DFT results

Task: estimate the GFN1-xTB (tight binding) result for bromargyrite (AgBr) (+1% biaxial strain in the (111) plane, other dimensions held) (remark: doubtful).
Answer: hole mass (harmonic mean over directions) 0.718 m_e
In experiments on unstrained AgBr (Fm-3m), the hole mass is 1.71 m_e (single crystal, polaron mass; one of two values from band anisotropy, cyclotron resonance).

Q: What does MACE-MPA-0 (machine-learned potential) give for SrCa3F8 [Pm-3m] (+2% uniaxial strain along [111])?
A: The volume is 14.9 Å³/atom.

Q: What does DFT-PBEsol give for Zn3TlPAs2 [P-6m2] (-0.5% biaxial strain in the (0001) plane) (remark: doubtful)?
A: The mean in-plane stress, positive in tension is -0.689 GPa.

Q: What does DFT-PBE give for cubic SrTiO3 [Pm-3m] (-1% biaxial strain in the (001) plane)?
A: The energy relative to the unstrained cell is 2.960 meV/atom and the mean in-plane stress, positive in tension is -3.683 GPa.

Task: estimate the DFT-r2SCAN result for PdNiGeSi [Pm].
Answer: density of states within about 0.2 eV of the Fermi level 0.239 states/eV per atom

Q: What does DFT-PBEsol give for a two-dimensional structure of CuF2?
A: The ionization energy is 7.53 eV.

Q: What does DFT-PBEsol give for TaFe2 [Fd-3m]?
A: The formation energy is -0.25 eV/atom.
Measurements on TaFe2 (P63/mmc) find a formation enthalpy of -13.8 kcal/mol (298 K).

Task: estimate the DFT-PBEsol result for BiSbSTe2 [Pm] (+2.25% biaxial strain in the (001) plane).
Answer: lattice constant a 7.421 Å, lattice constant b 4.290 Å, lattice constant c 10.08 Å, density 6.619 g/cm³, mean distance to the nearest neighbour 2.827 Å and shortest distance from Sb to its first shell of neighbours 2.565 Å